## TiHf2NbC4 (R3m, No. 160)
HSEsol results
D(E) averaged from about 0.2 eV below to about 0.2 eV above E_F: 0.188 states/eV per atom

## Np3Se4 (I-43d, No. 220), neutral neptunium vacancy (V_Np), 28-atom host supercell, Np-rich regime
BEEF-vdW results
remark: doubtful: it includes the strain energy of another functional's geometry
E_f: 1.39 eV

## AlSiO3 (P-31m, No. 162)
SevenNet-l3i5 (machine-learned potential) results
C44: 42.54 GPa
Poisson's ratio (Voigt–Reuss–Hill average): 0.254
polycrystalline P-wave velocity: 8.405 km s⁻¹
isotropic aggregate V_S: 4.827 km s⁻¹
Debye temperature from elastic wave velocities: 711.4 K

## TaWMo6 (P4/mmm, No. 123), neutral tantalum-on-molybdenum antisite defect (Ta_Mo) (site 3 of 3), 32-atom simulation cell
DFT (r2SCAN) results
mean outward NN displacement Δr around the defect: 0.024 Å
largest displacement of a host atom: 0.032 Å

## MnFe7 (Cmmm, No. 65), (010) slab, 5.9-Å-thick slab
DFT (r2SCAN) results
remark: doubtful: the cell isn't fully relaxed
D(E) averaged from about 0.2 eV below to about 0.2 eV above E_F: 0.955 states/eV per atom
spin polarization near the Fermi level: -63.21 %
maximum local spin moment: 3.795 Bohr magnetons

## Ge4Se5O3 (P1, No. 1)
MACE-MPA-0 (machine-learned potential) results
Voigt–Reuss–Hill shear modulus: 13.23 GPa
VRH Young's modulus: 32.27 GPa
highest Γ-point phonon frequency of the simulation cell: 706.5 cm⁻¹
Poisson's ratio (Voigt–Reuss–Hill average): 0.219
polycrystalline P-wave velocity: 2.956 km s⁻¹
isotropic aggregate V_S: 1.772 km s⁻¹

## Ag9Cu (P4/m, No. 83), (101) slab, 13.5-Å-thick slab
DFT-PBEsol results
remark: doubtful: the k-mesh, or the interpolation on it, may be too coarse
D(E) averaged from about 0.2 eV below to about 0.2 eV above E_F: 0.289 states/eV per atom

## Y4PtAl3 (Pmm2, No. 25), neutral aluminum-on-platinum antisite defect (Al_Pt), 32-atom supercell, referenced to the pure elements
DFT-PBEsol results
E_f: 1.72 eV

## Ir4Rh (I4/m, No. 87), (110) slab, 4.3-Å-thick slab
optB88-vdW results
remark: doubtful: it includes the strain energy of another functional's geometry
specific surface energy: 3.39 J/m²

## ZrTi2GeO8 (C222, No. 21), neutral titanium-on-zirconium antisite defect (Ti_Zr), 72-atom simulation cell
hybrid DFT (HSE06) results
mean outward NN displacement Δr around the defect: -0.107 Å
largest displacement of a host atom: 0.128 Å

## orthorhombic silicon disulfide, substitutional rhodium on the silicon site (Rh_Si), Rh doping level: 25%
rVV10 results
net magnetic moment of the simulation cell (spin only): 1 Bohr magnetons
maximum local spin moment: 0.403 Bohr magnetons

## Nb5Se4 (I4/m), (101) surface, 6.4 Å film
DFT (r2SCAN) results
specific surface energy: 1.25 J/m²